DFT results

When an O atom (neighbours Ga at 1.90 Å (which has 4 O), Zn at 2.14 Å (4 O), In at 2.18 Å (4 O), Zn at 2.22 Å (4 O); 2.51 Å from the defect) at an O vacancy (charge +2; the missing O was bonded to 1 Ga and 3 Zn; nearest metals Zn at 2.1 Å, Zn at 2.1 Å, Ga at 2.1 Å, Zn at 2.3 Å and Ga at 3.1 Å) in a-InGaZnO$_{4}$ is calculated with r2SCAN (remark: such values missed their lab check; a learned potential made the glass; the sign means little, as η is near 1), the ¹⁷O quadrupole coupling constant (C_Q) is -2.46 MHz and the electric field gradient asymmetry parameter is 0.99.